Calculated properties

r²SCAN+rVV10 gives the (111) surface of Cu2PtAl (space group I-4m2) a specific surface energy of 2.02 J/m². r2SCAN predicts that KLuO$_2$(10-17) (space group R-3m, #166) has a specific surface energy of 0.79 J/m². r²SCAN+rVV10 predicts that VGa$_2$Al(110) (space group I-4m2, #119) has a specific surface energy of 1.81 J/m². PBEsol predicts that ScZrRe$_3$Al(10-13) (space group P6$_3$mc, #186) has a specific surface energy of 2.68 J/m². r2SCAN predicts that Zr$_3$N$_4$(023) (space group Cmcm, #63) has a specific surface energy of 1.52 J/m². r2SCAN gives InBH$_4$(111) (space group P4$_2$/nmc, #137) a specific surface energy of 0.02 J/m². r²SCAN+rVV10 predicts that MgNi$_3$B(111) (space group Pm-3m, #221) has a specific surface energy of 2.16 J/m². r2SCAN gives the (110) surface of Na2Ba3Ca5B6N12 (space group P2/m) (remark: may be polar) a specific surface energy of 1.19 J/m².